DFT results

Within DFT (r2SCAN), Mg₂CdZn₂S₅ (No. 160) is found to have a lowest ω_opt(Γ) (< 0 if imaginary) of 34.06 cm^-1, a Tr(κ_L)/3 at 300 K of 8.823 W/m·K, a lattice thermal conductivity perpendicular to the c axis at 300 K of 10.88 W/m·K and a mean phonon thermal conductivity κ_ph at 300 K, excluding phonon-isotope scattering of 9.141 W/m·K. Within DFT-PBEsol, Mg₄ZnSe₅ (No. 160) is found to have a lowest ω_opt(Γ) (< 0 if imaginary) of 30.85 cm^-1, a mean high-frequency relative permittivity of 5.250 and a directionally averaged long-wavelength refractive index of 2.291. Co₃Si (No. 194) was studied in GFN1-xTB (tight binding), where its lowest ω_opt(Γ) (< 0 if imaginary) equals 105.8 cm^-1. ScPS (No. 129) (on the lattice of ScAsS) was studied in DFT-PBEsol (remark: doubtful), where its lowest ω_opt(Γ) (< 0 if imaginary) equals -356.3 cm^-1. Within r2SCAN+D3(BJ)-ATM, BaZrO₃ (No. 140) (+4.5% shear strain between [110] and [001]) is found to have a lowest ω_opt(Γ) (< 0 if imaginary) of 34.54 cm^-1, a mean high-frequency relative permittivity of 4.497 and a directionally averaged long-wavelength refractive index of 2.121. In experiments on unstrained BaZrO3 (Pm-3m), the electronic permittivity is 4. Within DFT (r2SCAN), MgV₂O₆ (No. 12) (-1.6% biaxial strain in the (010) plane) is found to have a lowest ω_opt(Γ) (< 0 if imaginary) of 114.5 cm^-1. YFe₂GeSi (No. 107) (-0.75% biaxial strain in the (001) plane) was studied in MACE-MPA-0 (machine-learned potential), where its lowest ω_opt(Γ) (< 0 if imaginary) equals 110.3 cm^-1. CdSiP₂ (No. 122) (+1.5% uniaxial strain along [100]) was studied in DFT (r2SCAN), where its lowest ω_opt(Γ) (< 0 if imaginary) equals 69.54 cm^-1.